Within r²SCAN+rVV10, the (0001) TlErTe2 surface in R-3m (remark: 4f levels left out) is found to have an ionization potential of 3.81 eV.
Within r²SCAN, the (001) Sr3AlAs3 surface in Cmce is found to have an ionization potential of 3.56 eV.
Within r²SCAN, the (010) TiGeO4 surface in Cmmm is found to have an ionization potential of 7.83 eV.
Within r²SCAN, the (111) surface of HfSi2O6 in C2/c is found to have an ionization potential of 6.87 eV.
the (100) Sr2Ga2O5 surface in Pbca was studied in r²SCAN+rVV10, where its ionization potential equals 5.00 eV.
the (010) NaBiO2 surface in C2/c was studied in r²SCAN, where its ionization potential equals 4.42 eV.
the (0001) Ge2As2Te5 surface in P-3m1 was studied in r²SCAN+rVV10, where its ionization potential equals 4.87 eV.
Within r²SCAN, the (010) Mg2GaSbN4 surface in Pmn21 is found to have an ionization potential of 4.93 eV.
Within r²SCAN, the (11-20) Zn2Al2O5 surface in R3m is found to have an ionization potential of 5.93 eV.
the (0001) AlSiTe3 surface in P-31m was studied in r²SCAN, where its ionization potential equals 5.62 eV.
The (20-1) surface of Bi7Ta3O18 in C2/m was studied in r²SCAN, where its ionization potential equals 4.67 eV.
The (110) surface of Pr2Sn2O7 in Fd-3m was studied in r²SCAN (remark: 4f levels left out), where its ionization potential equals 4.81 eV.